With ωB97M-V//ωB97X-D3(BJ), we obtain for the gas-phase dissociation TeMeBr⁺ → TeBr + CH3⁺ (remark: not checked against measurements) a ΔE of dissociation at 0 K of 3.70 eV.